DFT results

CsSbS2 (P21/c), Cl substituting for S (6-fold site), 12.5% Cl by mBJ => calculated HOMO-LUMO gap 1.484 eV
carbon, Si substitutional in a sheet, 1 out of 32 by PBEsol+D3 => calculated HOMO-LUMO gap 0.140 eV
Cd2Hg4S3Te3 (P3m1), Ga incorporated on the Hg sublattice (site 4 of 4), with 25% gallium by PBE+D3(BJ) => calculated HOMO-LUMO gap 0.000 eV
N2ScY (P3m1), Zr incorporated on the Y sublattice (site 2 of 3), with 16.7% zirconium by r²SCAN+rVV10 => calculated HOMO-LUMO gap 0.000 eV
BiSb3Se6 (Cm) by r2SCAN meta-GGA => calculated HOMO-LUMO gap 0.103 eV
rock-salt InN (Fm-3m), Si substituting for N, 1 in 16 by DFT (PBEsol) (remark: doubtful: the moment doesn't fit the electron count, so bands are partly filled on this k-mesh) => calculated HOMO-LUMO gap 0.000 eV
InN5Sc4 (R-3m), C incorporated on the N sublattice (site 2 of 3), with 20% carbon by DFT (PBEsol) => calculated HOMO-LUMO gap 0.000 eV
HfSe8Ti2Zr (Pm), neutral vacant Ti site (site 1 of 2), 24-site supercell by DFT (PBE) => calculated HOMO-LUMO gap 0.091 eV
GeSi3 (Fmm2), As substituting for Ge, 1 in 8 by GFN1-xTB (tight binding) => calculated HOMO-LUMO gap 0.000 eV
ZB gallium monoarsenide, neutral As self-interstitial, 32-site supercell by DFT-LDA (remark: doubtful: the moment doesn't fit the electron count, so bands are partly filled on this k-mesh) => calculated HOMO-LUMO gap 0.000 eV
MoSSe (P-6m2), neutral vacant Mo site (next to 6 S), (0001)-oriented, in-plane biaxial strain of +0.8%, supercell size 24 atoms by PBE+D3(BJ) (remark: doubtful: the moment doesn't fit the electron count, so bands are partly filled on this k-mesh) => calculated HOMO-LUMO gap 0.000 eV
chalcopyrite copper indium selenide (I-42d) by WC => calculated HOMO-LUMO gap 0.000 eV
S4SnZr (P3m1), N incorporated on the S sublattice (site 3 of 8), 1 out of 24 by HSE06@PBE => calculated HOMO-LUMO gap 1.230 eV, max. atomic spin moment m_s 0.265 μ_B
In2SSe (P-6m2), Bi incorporated on the Se sublattice, 1 out of 8 by DFT-LDA (remark: doubtful: the moment doesn't fit the electron count, so bands are partly filled on this k-mesh) => calculated HOMO-LUMO gap 0.000 eV
GeSi (P3m1), neutral vacant Ge site (site 1 of 6), 36-site supercell by DFT (PBE) => calculated HOMO-LUMO gap 0.000 eV
gallium monophosphide (P3m1), Pb incorporated on the Ga sublattice, 1 out of 18 by PBE0 => calculated HOMO-LUMO gap 0.961 eV, max. atomic spin moment m_s 0.087 μ_B
YSc7N8 (P2/m), O substituting for N (site 2 of 4), 1 in 16 by DFT (PBEsol) => calculated HOMO-LUMO gap 0.000 eV
TiSnS3Se (P3m1), neutral S interstitial, 24-atom cell by r²SCAN+rVV10 => calculated HOMO-LUMO gap 0.000 eV
HfS3SeZr (P3m1), neutral Zr self-interstitial, 24-site supercell by r²SCAN+rVV10 => calculated HOMO-LUMO gap 0.000 eV
MgHgSe2 (R3m), As substituting for Se (next to 1 Hg and 3 Mg), 25% As by DFT (PBE) => calculated HOMO-LUMO gap 0.000 eV
Ge2SiSn (P3m1), neutral vacant Ge site (site 6 of 6), 36-site supercell by HSE03 (remark: doubtful: the step to a band edge, which was taken from another method's bands, may not hold here) => calculated HOMO-LUMO gap 0.000 eV
BiNa6Sb (P-6m2), neutral Na self-interstitial, 24-site supercell by DFT (PBE) => calculated HOMO-LUMO gap 0.000 eV
MgO4Sc2 (Fd-3m), neutral vacant Sc site, 28-site supercell by HSE06 hybrid DFT (remark: doubtful: the step to a band edge, which was taken from another method's bands, may not hold here) => calculated HOMO-LUMO gap 0.000 eV
Mn2Na14O9 (P-3), neutral vacant Na site (site 3 of 3), 25-site supercell by HSE06 hybrid DFT => calculated HOMO-LUMO gap 1.401 eV, net spin magnetic moment per cell 9 μ_B, max. atomic spin moment m_s 4.417 μ_B
Hf3Si3N8 (R3), neutral Si vacancy, 28-atom cell by PBE0@PBE => calculated HOMO-LUMO gap 2.012 eV, net spin magnetic moment per cell 2 μ_B, max. atomic spin moment m_s 0.211 μ_B
TiSn3S8 (R-3m), Sb substituting for Sn, 1 in 6 by vdW-DF-cx => calculated HOMO-LUMO gap 0.000 eV
As3Ga4Sb (P-43m), neutral As-on-Sb antisite defect, 32-site supercell by DFT (PBEsol) => calculated HOMO-LUMO gap 0.000 eV
rhombohedral tetraaluminium tricarbide, Si incorporated on the C sublattice (4-fold site), -1.5% (0001) epitaxial strain, dopant fraction 1/12 by DFT (PBEsol) => calculated HOMO-LUMO gap 0.000 eV
Al6P5N (P31m), neutral P vacancy (site 2 of 2), 36-atom cell by r2SCAN meta-GGA => calculated HOMO-LUMO gap 0.000 eV
Se6Sn2Ti (P-3m1) by r2SCAN meta-GGA => calculated HOMO-LUMO gap 0.097 eV
rock-salt stannous telluride, neutral vacant Te site, 32-site supercell by DFT (PBEsol) => calculated HOMO-LUMO gap 0.000 eV
In3P2Sb (C222), Si substituting for P (site 1 of 3), 12.5% Si by r2SCAN meta-GGA => calculated HOMO-LUMO gap 0.000 eV